Computed values

As measured, Cd0.75Hg0.25Te (alloy, F-43m) has an optical gap of 1.03 eV (film, electrodeposited, annealed at 300 C, optical absorption). When Cd₃HgTe₄ in Pmm2, no. 25 is calculated with DFT (PBEsol), the calculated smallest direct gap is 0.250 eV.
We ran hybrid DFT (HSE06) on InAlGa₂Se₆ in Cm, no. 8 and found that its volume is 23.8 Å³ per atom.